First-principles data

V_S–W_Hf defect complex in free-standing 1L 1T-HfS2; r2SCAN+rVV10 (remark: an unsure charge correction; such values missed their lab check); (-1/-2) level relative to the valence band maximum: 2.22 eV; (-1/-2) level's depth below the conduction band minimum: -0.59 eV; ε(-1/-2) vs. vacuum: -4.49 eV
3C-carborundum, substitutional B impurity at the C site, overall spin moment 2 μB when the defect charge is +1, 1 μB when it is 0; r2SCAN (remark: one charge would lose its carrier to a band; this method missed its lab check); (+1/0) level relative to the valence band maximum: -0.01 eV; (+1/0) level's depth below the conduction band minimum: 1.74 eV
cubic carbon in Fd-3m, C–Al defect pair (C_i–Al_C), lowest-energy configuration for each charge state; HSE06 (remark: the spin is unsure); (0/-1) level relative to the valence band maximum: 2.53 eV; pressure derivative of the (0/-1) level position above the valence-band maximum: 10 meV/GPa; pressure coefficient of the depth of the (0/-1) charge transition level below the conduction band edge: -4 meV/GPa
α-aluminium oxide, Cu–Ca defect pair (Cu_i–Ca_Al), lowest-energy configuration for each charge state; HSE06 (remark: not checked against measurements); (+1/0) level relative to the valence band maximum: 3.15 eV; pressure derivative of the (+1/0) level position above the valence-band maximum: -8 meV/GPa; pressure coefficient of the depth of the (+1/0) charge transition level below the conduction band edge: 60 meV/GPa
cubic ordered Ga0.25Al0.75P in P-43m, substitutional Li impurity at the Ga site, ordered alloy; HSE06 (remark: a charge may not be stable); (+4/0) level relative to the valence band maximum: 0.16 eV; (+4/0) level's depth below the conduction band minimum: 2.15 eV
low quartz (silicon dioxide), Na–Ge defect pair (Na_i–Ge_Si), spin magnetic moments of 1 and 0 μB in charge states 0 and -1, respectively, metastable in charge state -1; HISS (remark: one charge is never the lowest (negative U); this method missed its lab check); (0/-1) level relative to the valence band maximum: 6.26 eV; (0/-1) level's depth below the conduction band minimum: 2.71 eV
wurtzite GaN in P63mc, As on N's site next to As on N's site, net spin 0 μB at charge +2 and 1 μB at charge +1; DD-r2SCAN; (+2/+1) level relative to the valence band maximum: 1.24 eV; (+2/+1) level's depth below the conduction band minimum: 2.45 eV
YAG (yttrium aluminum garnet) in Ia-3d, substitutional Cr impurity at the Al site, Wyckoff 16a site, 6-fold coordinated by O, mean neighbour distance 1.92 Å; DD-RSH-CAM (remark: less sure for a partly filled d or f shell; the host's gap may be too wide; this method missed its lab check); (+1/0) level relative to the valence band maximum: 1.96 eV; (+1/0) level's depth below the conduction band minimum: 6.12 eV